Crystal	Symmetry	Functional	Result
LaNiIrSnP	P4/nmm, no. 129	r2SCAN	mean Bader basin volume (La) 19.9 Å³; mean Bader basin volume (Ni) 15.1 Å³; mean Bader basin volume (Ir) 18.4 Å³; mean Bader basin volume (Sn) 21.0 Å³; mean Bader basin volume (P) 15.3 Å³
CoBiAs	P21/c	r2SCAN	interband ε2 (3 eV) 29; interband ε2 (5 eV) 9.4
Cs3RbCd2Br8	P-3m1, no. 164	r²SCAN+rVV10	nearest neighbours (Cd–Br) 2.52 Å; nearest neighbours (Rb–Br) 3.17 Å; nearest neighbours (Cs–Br) 3.42 Å
Cr2Co5Ir	Amm2	r2SCAN	mean Bader basin volume (Cr) 9.8 Å³; mean Bader basin volume (Co) 11.3 Å³; mean Bader basin volume (Ir) 17.3 Å³
ScRuPdSn	F-43m, no. 216	r2SCAN	hydrostatic bulk modulus 159 GPa
Y2CoCu3Ga4	P-4m2, no. 115	r2SCAN	largest spin moment within a sphere 1.56 μB
CsKTcO4	P21/m, no. 11	r2SCAN	mean Bader charge (Cs) 0.89 e; mean Bader charge (K) 0.87 e; mean Bader charge (Tc) 2.32 e; mean Bader charge (O) -1.02 e
Zn3Ni5Fe16O32	P1, no. 1	r²SCAN+U	mean Bader basin volume (Zn) 10.7 Å³; mean Bader basin volume (Ni) 8.5 Å³; mean Bader basin volume (Fe) 8.1 Å³; mean Bader basin volume (O) 12.1 Å³
RuIrGa2	P4/mmm, no. 123	r2SCAN	mean Bader charge (Ru) -0.52 e; mean Bader charge (Ir) -0.99 e; mean Bader charge (Ga) 0.75 e
BaPdGaSn	R3m, no. 160	r2SCAN	resistivity times mean free path along worst axis 29.8 ×10⁻¹⁶ Ω m²
Bi4VTe7	P-3m1, no. 164	r²SCAN+rVV10	energy above hull 23 meV/atom; cohesive energy 3.03 eV/atom; density 7.46 g/cm³; formation energy with spin-orbit coupling -0.241 eV/atom
HfMnZn11	C2/m, no. 12	r2SCAN	quadrupole coupling size (Mn) 20.1 MHz; highest NQR line (Mn) 5.49 MHz
EuCrF5	P21/c	r²SCAN+U	mean Bader basin volume (Eu) 17.5 Å³; mean Bader basin volume (Cr) 8.2 Å³; mean Bader basin volume (F) 16.0 Å³
V2FePt	P4/mmm, no. 123	r2SCAN	interband ε2 (0.5 eV) 70; interband ε2 (0.75 eV) 58; interband ε2 (1 eV) 43; interband ε2 (1.25 eV) 33; interband ε2 (1.5 eV) 28; interband ε2 (2 eV) 23
Ca3MgAl8	R3m, no. 160	r2SCAN	volume 20.5 Å³ per atom
beta-La2WO6	P212121	r2SCAN	bulk modulus 130 GPa